[SCAN] nickel oxide (space group R-3m), +5.4% shear strain between [11-20] and [1-100]: largest local spin magnetic moment μ_spin = 1.591 μB; vs experimental value: unstrained NiO (NaCl type, rhombohedrally distorted, R-3m): ordered moment 1.8 μB (for Ni)
[PBE] VTiHf2O8 (space group P2/m), +4.5% shear strain between [001] and [010]: largest local spin magnetic moment μ_spin = 0.999 μB, ΔE vs. the undeformed cell = 8.067 meV/atom, stress in shear = 4.959 GPa
[PBE+U] VHfO4 (space group Cmmm): largest local spin magnetic moment μ_spin = 1.041 μB
[r²SCAN] Sr3MnNiO6 (space group C2/c): largest local spin magnetic moment μ_spin = 3.670 μB
[WC] rubidium nickel chloride (space group P6_3/mmc), -3% biaxial strain in the (0001) plane: largest local spin magnetic moment μ_spin = 1.441 μB; vs experimental value: unstrained RbNiCl3 (hexagonal, P63/mmc): ordered moment 1.5 μB (for Ni, 4.2 K)
[PBEsol] NbTi2VO8 (space group Cm): largest local spin magnetic moment μ_spin = 1.519 μB
[PBE+U] La2Mn2O7 (space group Cmc21): largest local spin magnetic moment μ_spin = 3.130 μB
[PBE+U] RhNiRbF6 (space group Imma): largest local spin magnetic moment μ_spin = 1.830 μB
[PBE] Ca3Fe3Sb4 (space group Fdd2): largest local spin magnetic moment μ_spin = 2.520 μB
[LDA] Al2FeLa3O9 (space group P4/mmm), at 4 GPa (remark: doubtful: the k-mesh, or the interpolation on it, may be too coarse): largest local spin magnetic moment μ_spin = 2.297 μB
[PBEsol0] Bi2FeAlO6 (space group R3), +1% biaxial strain in the (0001) plane (remark: not the ground state): largest local spin magnetic moment μ_spin = 4.192 μB
[r²SCAN] CeLaBr6 (space group P-6), +3% uniaxial strain along [0001]: largest local spin magnetic moment μ_spin = 0.963 μB
[LDA] manganese titanate-I, +3.38% shear strain between [1-100] and [11-20]: largest local spin magnetic moment μ_spin = 4.570 μB; vs experimental value: unstrained MnTiO3 (I, R-3): ordered moment 4.55 μB (for Mn, neutron diffraction)
[PBEsol] MnCe2N2Cl2 (space group I4/mmm), +3% uniaxial strain along [001] (remark: doubtful): largest local spin magnetic moment μ_spin = 0.509 μB
[r²SCAN] Sr4TiCr6O16 (space group I-43m): largest local spin magnetic moment μ_spin = 2.650 μB
[PBE+U] Ti2ZnNiO6 (space group R3): largest local spin magnetic moment μ_spin = 1.785 μB
[PBEsol] cobalt chromite (space group F-43m), on the lattice of CoGa2O4: largest local spin magnetic moment μ_spin = 2.687 μB
[r²SCAN] Ni3MoF12 (space group I4/mmm): largest local spin magnetic moment μ_spin = 1.950 μB
[PBE] Hf6Ni16Si7 (space group Fm-3m): largest local spin magnetic moment μ_spin = 0.000 μB
[r²SCAN] La2NiO4 (space group Fmmm), +6.75% shear strain between [001] and [110]: largest local spin magnetic moment μ_spin = 1.496 μB, ΔE vs. the undeformed cell = 14.02 meV/atom, stress in shear = 4.967 GPa; vs experimental value: unstrained La2NiO4 (phase not stated): ordered moment 1.68 μB (for Ni, neutron diffraction)
[PBE] Ga7V2Cs4 (space group R-3m): largest local spin magnetic moment μ_spin = 2.570 μB
[PBE+U] Fe2Rb2P2O9 (space group P-1): largest local spin magnetic moment μ_spin = 4.210 μB
[PBE+D3(BJ)+U] Nd2O2Se (space group P-3m1) (remark: not the ground state): largest local spin magnetic moment μ_spin = 2.840 μB
[HSE03] NiClI, freestanding sheet, +1% biaxial strain in its plane: largest local spin magnetic moment μ_spin = 1.536 μB